Computed values

When CuAg5Sn2 [Pm] (under uniaxial strain of -1% in the [001] direction) is calculated with DFT-PBEsol, the average volume per atom is 17 A^3/atom.
We ran DFT-PBEsol on BaSrZn2 [R3m] (remark: without LO-TO splitting) and found that its highest optical phonon frequency at Γ is 159 cm^-1.
When Sr4Ni5Pd3Sn2Ge6 [Fmm2] is calculated with MACE-MPA-0 (machine-learned potential) (remark: without LO-TO splitting), the highest optical phonon frequency at Γ is 202 cm^-1.
We ran DFT-PBEsol on Li2SnSe2Te [Cmc21] (at 0.5 GPa) and found that its average electron effective mass is 0.50 mₑ.